Simulation summary

| Compound | Space group | Case | Method | Remark | Highest thermodynamically stable charge state [e] | Lowest stable charge state q [e] |
|---|---|---|---|---|---|---|
| InAl3As4 | P-43m | Zn on Al's site, an ordered alloy | DD-RSH-CAM | this method missed its lab check | 0.00 | -1 |